Calculated properties

With r2SCAN+rVV10 on rescaled r2SCAN geometries, we obtain for N bound to the Ta vacancy in TaSi2 [P6222] (N at a site neighboring 4 Si) (remark: not checked against measurements) a binding energy of interstitial N to the vacancy (positive if they attract, without zero-point energy) of 1.02 eV and a binding energy of interstitial N to the vacancy (positive if they attract, with zero-point energy from r2SCAN) of 1.05 eV. With rev-vdW-DF2, we obtain for the surface reaction C5H5* → cyclo[CCHCHCHCH]* + H* on Mo5Si3(110) (Si termination) (remark: this method missed its lab check) an activation barrier from the adsorbed reactant of 0.71 eV. With HSE06 on r2SCAN geometries, we obtain for a Zn atom (bonded to 4 O; 3.42 Å from the defect) at an O vacancy holding one H (charge -1; as H on metal; the missing O was bonded to 1 Ga and 3 Zn; nearest metals Zn at 1.7 Å, Ga at 1.8 Å, Zn at 2.1 Å, Zn at 2.1 Å and Ga at 3.4 Å) in amorphous phase of In-Ga-Zn-O with 1:3:6 cation stoichiometry (remark: such values missed their lab check; a learned potential made the glass; it may ionize in a larger cell; metals trap two of the electrons, and in HSE06 such forms are almost never as stable as charge +1) a quadrupole coupling C_Q of ⁶⁷Zn of -34.9 MHz. With DFT (r2SCAN), we obtain for an O atom (bonded to 4 In; 2.77 Å from the defect) at an O vacancy holding one H (charge -1; as H on metal; the missing O was bonded to 2 In and 1 Ga; nearest metals In at 1.6 Å, In at 2.1 Å, Ga at 2.4 Å, Zn at 3.6 Å and In at 3.9 Å) in amorphous phase of In-Ga-Zn-O with 10:1:1 cation stoichiometry (remark: not checked against measurements; a learned potential made the glass; it may ionize in a larger cell; metals trap two of the electrons, and in HSE06 such forms are almost never as stable as charge +1; without the cell's charged background, about 0.2 eV higher per unit of positive charge; with the core hole its sign may differ) an initial-state O 1s binding-energy shift (relative to its element's mean in the defect-free film) of 0.42 eV and an initial-state O 1s binding-energy shift (relative to the same atom without the defect) of -0.07 eV. Calculations on an O atom (bonded to 3 Ga; 3.30 Å from the defect) (the higher in coupling of 2 such) at interstitial H (charge -1; as H on metal; nearest metals Ga at 1.6 Å, Ga at 2.8 Å, Ga at 2.9 Å, Ga at 3.0 Å and Ga at 3.2 Å) in Ga2O3 with an amorphous structure with DFT (r2SCAN) (remark: such values missed their lab check; a learned potential made the glass; usually not the lowest form at this charge) yield a quadrupole coupling C_Q of ¹⁷O of 6.05 MHz and a field-gradient asymmetry η of 0.22. With r2SCAN-D4/SMD//B3LYP-D4, we obtain for aqueous-phase scission of the silicon–germanium bond in SiH2(GeH3)-GeH3 (a molecular model for SiGe) by the F⁻ ion (1 extra explicit H2O, 1 M etchant, associative mechanism) (remark: this method missed its lab check; the change with temperature is unreliable; with so few waters the barrier may be far off; ωB97M-V's barriers for Ge and SiGe are far above those from measured etch rates) a log10 of the Eyring rate per bond in s⁻¹ (80 °C, 1 mol/L of etchant) of 6.7. Calculations on an N atom (bonded to 4 Ti at 1.91 to 2.35 Å and 1 La at 2.35 Å; bonded to the added La; 0.3 Å into the electrode from the electrode's outer plane) at La on Ti's site (0.6 Å outside the electrode's outer plane) in a stack of monoclinic ZrO2(010) between TiN(001) electrodes with 5.5 more O per nm² with r2SCAN ΔSCF (remark: atoms' shifts narrowly missed their lab check; one small model of the interface) yield a core-level N 1s binding-energy shift (relative to the same atom without the defect) of -0.44 eV. Calculations on Ru(EtCp)2 adsorbed on bare In0.5Ga0.5As(110) (coverage 0.51 per nm², intact) with RPBE-D3//r2SCAN+rVV10 (remark: the same calculation in r2SCAN+rVV10 missed its lab check; the alloy is an ordered stand-in) yield an adsorption energy (negative if bound) of -0.79 eV. With r2SCAN+rVV10//rev-vdW-DF2, we obtain for adsorbed Al(CH3)2Cl2 → adsorbed Al(CH3)2Cl + adsorbed Cl on θ-CuAl2(101) with Al/Cu termination (remark: the same calculation in rev-vdW-DF2 missed its lab check) an activation barrier from the adsorbed reactant of 0.20 eV. With rev-vdW-DF2//r2SCAN+rVV10, we obtain for the reaction Ge-H* + ZrCp(NMe2)3 → Ge-NMe2* + ZrH(C5H5)(NMe2)2 (ligand's swap with surface hydrogen) on H-terminated Ge(100)-(2×1) with one H per dimer atom (1.28 nm² surface cell) (remark: not checked against measurements; a lower path may exist) an activation barrier (from the adsorbed state) of 0.94 eV, a transition-state energy (relative to the separated reactants) of 0.34 eV, a reverse barrier (from the adsorbed products) of 0.07 eV and an overall barrier (largest rise from any state to a later one, desorption included) of 1.32 eV. With DFT (r2SCAN), we obtain for Al_i in amorphous GeSe (most stable site in each amorphous cell, cell-averaged) (remark: not checked against measurements; a learned potential made the glass) a transition level above valence band (+3/+1) of 0.00 eV. Calculations on the band of the umbrella of CH3 bonded to two Rh (one mode per cell) at the reacting site after the step OMe* → O* + CH3* (earlier: OMe is adsorbed alone) on pristine Rh(111) slab (cell area 1.0 nm²) with rev-vdW-DF2 (remark: such values missed their lab check in r2SCAN+rVV10; the product may have lower forms) yield a harmonic wavenumber of 1231 cm-1.